Compound & Symmetry & System & Method & Remark & Number density of defects degrading the 300 K lattice thermal conductivity by 10% [cm^-3] \\
\hline
MgO & Fm-3m & Zn on Mg's site, neutral & PBEsol (partly with r2SCAN force constants) + T-matrix and Boltzmann transport & the same calculation in r2SCAN missed its lab check & 5.4e+19 \\